Computed values

Crystal	Symmetry	System	Theory	Result
tetragonal BiLa2O2	I4/mmm	(103) surface plane	r2SCAN+rVV10	surface energy per unit area 0.87 J m-2
rhombohedral yttrium orthoaluminate	R-3c	-	GW (G0W0 from r2SCAN)	calculated VBM–CBM gap 7.73 eV
orthorhombic ditungsten carbide	Pbcn	(111) surface plane	r2SCAN	surface energy per unit area 2.82 J m-2
MgAl6Si3C6O4	C2	-	r2SCAN	atomic volume 11.0 Å³ per atom